First-principles data

Within r2SCAN + SOC, Bi1 Ga1 In2 S6 (P2$_1$/m, no. 11) is found to have a undoped Seebeck coefficient (900 K) of -386 μV/K.

Within r2SCAN, the 197Au Mössbauer spectrum of Pd4Au4Bi (I4/mmm) is found to have a quadrupole splitting (Au) of 0.95 mm/s, a field gradient Vzz (Au) of 8.92 ×10²¹ V/m² and a field gradient's asymmetry (Au) of 0.13.

Within r2SCAN, the 193Ir Mössbauer spectrum of Lu5Ir4Si10 (P4/mbm) is found to have a quadrupole splitting (Ir) of -1.39 mm/s, a field gradient Vzz (Ir) of -8.75 ×10²¹ V/m² and a field gradient's asymmetry (Ir) of 0.44.

Within r2SCAN, antiperovskite Sm$_3$AlC is found to have a formation energy of -0.38 eV per atom.

The 189Os Mössbauer parameters of Ac1 H5 Os1 (Cmcm, no. 63) was studied in r2SCAN, where its quadrupole coupling (Os) equals 33.73 mm/s, its field gradient Vzz (Os) equals 47.4 ×10²¹ V/m² and its field gradient's asymmetry (Os) equals 0.06.

Mn3 Nb2 Ru1 (C2, no. 5) was studied in r2SCAN, where its volume equals 14.9 Å³ per atom.

Within r2SCAN, CoRh2Pt (P4/mmm) is found to have a field gradient's asymmetry (Rh) of 0.64.

Within r2SCAN + SOC, Fe1 N1 Ni2 Pt1 (P4/mmm, no. 123) is found to have an orbital moments (spins along c, Fe) of 0.080 μB, an orbital moments (spins along [110], Fe) of 0.028 μB and an orbital moments (spins along [110], Ni) of 0.003 μB.

Ce3 K1 Rb4 Se8 (R-3m, no. 166) was studied in HSE06, where its computed band gap equals 1.49 eV.

Within r2SCAN+rVV10, Ag1 S2 Sb1 (Pnma, no. 62) is found to have an isochoric heat capacity (50 K) of 39.2 J/(mol K), an isochoric heat capacity (100 K) of 65.6 J/(mol K), an isochoric heat capacity (200 K) of 87.2 J/(mol K), an isochoric heat capacity (298 K) of 93.6 J/(mol K), an isochoric heat capacity (600 K) of 98.0 J/(mol K) and an isochoric heat capacity (1000 K) of 99.2 J/(mol K).

Sn incorporated on the Bi sublattice (SnBi) in sillenite-type Bi$_{12}$TiO$_{20}$ (in the growth that favours it most) was studied in r2SCAN with HSE06 band edges, where its formation energy with Fermi level at valence band top (charge +1) equals -0.65 eV.

Al1 Cr2 Mn1 (F-43m, no. 216) was studied in r2SCAN, where its site moments (Mn) equals 3.58 μB.

Co2 Ga1 Rh1 Sc4 (R-3m, no. 166) was studied in r2SCAN + SOC, where its orbital moments (spins along c, Rh) equals 0.020 μB and its orbital moments (spins along a, Rh) equals 0.022 μB.

Within r2SCAN, MnPd3Pt2 (Cmmm) is found to have a field gradient Vzz (Pt) of 1.21 ×10²¹ V/m² and a field gradient's asymmetry (Pt) of 0.26.

Within r2SCAN, Re2 Y1 (P6$_3$/mmc, no. 194) is found to have a lowest plasmon of 9.78 eV and a width of hyperbolic range of 0.00 eV.

Within r2SCAN + SOC, NaGe2VO6 (C2/c) is found to have an orbital moments (spins along [1 0 −0.89], V) of -0.039 μB.

amorphous Al$_2$O$_3$–La$_2$O$_3$ (80 mol% Al$_2$O$_3$, 20 mol% La$_2$O$_3$) was studied in r2SCAN+U with HSE06's shift (remark: a learned potential made the glass), where its computed Tauc gap equals 5.897 eV and its refractive index at 633 nm equals 1.760.

The 197Au Mössbauer spectrum of MoPt2Au (P4/mmm) was studied in r2SCAN, where its quadrupole splitting (Au) equals 1.05 mm/s, its field gradient Vzz (Au) equals 9.93 ×10²¹ V/m² and its field gradient's asymmetry (Au) equals 0.00.

The 193Ir Mössbauer spectrum of IrPdB (Fdd2) was studied in r2SCAN, where its quadrupole splitting (Ir) equals 1.89 mm/s, its field gradient Vzz (Ir) equals 11.4 ×10²¹ V/m² and its field gradient's asymmetry (Ir) equals 0.66.

Within r2SCAN + SOC, Cr1 Rb1 Te2 (R3m, no. 160) is found to have an orbital moments (spins along c, Cr) of 0.029 μB and an orbital moments (spins along a, Cr) of 0.020 μB.

Within r2SCAN, O12 Sn1 Ta1 V3 (R3c, no. 161) is found to have a hole Frohlich coupling of 6.23.

Within r2SCAN+rVV10, CaHgCl2 (R-3m) is found to have a field gradient Vzz (Hg) of 1.71 ×10²¹ V/m² and a field gradient's asymmetry (Hg) of 0.00.

Ga1 Mn1 Ru2 (P4/mmm, no. 123) was studied in r2SCAN + SOC, where its magnetic anisotropy constant equals 0.47 MJ/m³ and its magnetic anisotropy energy equals 0.16 meV per magnetic atom.

Within r2SCAN+rVV10 shifted to the HSE06 gap, Hf1 K3 S3 (C2/m, no. 12) is found to have a direct absorption at 589 nm of 4.3 per μm.